First-principles data

We ran r2SCAN on an In atom (neighbours O at 1.98, 2.09, 2.12, 2.20 and 2.29 Å; nearest metal Ga at 2.93 Å; 2.26 Å from the defect) at an O vacancy (charge +2; the missing O was bonded to 1 In, 2 Ga and 1 Zn; nearest metals In at 2.3 Å, Zn at 2.4 Å, Ga at 2.6 Å, Ga at 2.7 Å and Ga at 3.1 Å) in In-Ga-Zn oxide (amorphous, 3:2:1 metal atomic ratio) (remark: not checked against measurements; a learned potential made the glass; without the cell's charged background, about 0.2 eV higher per unit of positive charge; with the core hole its sign may differ) and found that its initial-state In 1s binding-energy shift (relative to its element's mean in the defect-free film) is 0.24 eV and its initial-state In 1s binding-energy shift (relative to the same atom without the defect) is 0.32 eV.